## Na2AgAsS4 [I-4], As(i)⁰ defect, 32-atom supercell, referenced to the pure elements
HSE06 hybrid DFT results
remark: doubtful: it includes the strain energy of another functional's geometry
defect formation energy: 1.7 eV

## Pd3Nb6S16Br2 [P1], two solute atoms far from each other
r²SCAN+D3(BJ) results
remark: doubtful: the reference from which the result counts may be unsound
defect pairing energy (negative when pairing is favourable): -0.224 eV

## SrMgAl4 [P6/mmm], (10-10) surface, 12.0 Å film
GGA-PBEsol results
remark: doubtful
DOS within ~0.2 eV of E_F: 0.553 states/eV per atom

## V3Mo5 [Im-3m], v(V)⁰ defect, calculated in a cell of 32 atoms
r2SCAN meta-GGA results
mean outward NN displacement Δr around the defect: -0.047 Å
maximum change in position of a host atom: 0.047 Å